{"compound": "amorphous In-Ga-Zn oxide (In:Ga:Zn = 1:4:1)", "system": "Ga atom (neighbours O at 1.84, 1.84, 1.89 and 2.08 Å; nearest metal Ga at 2.89 Å; 2.14 Å from the defect) at an O vacancy (charge +1; the missing O was bonded to 1 In, 1 Ga and 1 Zn; nearest metals In at 2.0 Å, Ga at 2.1 Å, Zn at 2.2 Å, Ga at 3.3 Å and Ga at 3.7 Å)", "method": "LAK on r²SCAN geometries", "remark": "a learned potential made the glass; this form is never the stable one in HSE06", "s-channel spin population in the atom's projector augmented-wave sphere [electrons]": 0.007, "α minus β p-electron population in the atom's PAW sphere [electrons]": 0.011, "l = 2 spin population in the atom's PAW augmentation sphere [electrons]": 0.007}
{"compound": "NiAl", "space_group": "Pm-3m", "system": "C trapped at a vacancy of Al, C next to 5 Ni and 1 Al, host Ni displaced off the lattice sites", "method": "DFT-r2SCAN", "Bader charge on C [e]": -1.18, "carbon atomic volume V from Bader partitioning [Å³]": 9.0}
{"compound": "CH2NH adsorbed on Sc/Si-terminated ScSi(010) (axes c < a < b)", "method": "detailed balance with unit sticking on r²SCAN+rVV10//rev-vdW-DF2", "remark": "the same calculation in rev-vdW-DF2 missed its lab check on binding energies", "log10 of the desorption rate constant in s⁻¹ at 200 °C": -3.1, "log10 of the desorption rate constant in s⁻¹ at 300 °C": 0.3, "log10 of the desorption rate constant in s⁻¹ at 400 °C": 2.7}
{"compound": "one K atom on free-standing monolayer h-BN with a four-atom hole (one B and its three neighbours)", "method": "rev-vdW-DF2 on r²SCAN+rVV10 geometries", "remark": "not checked against measurements", "penetration barrier through the sheet from the landing site [eV]": 2.65}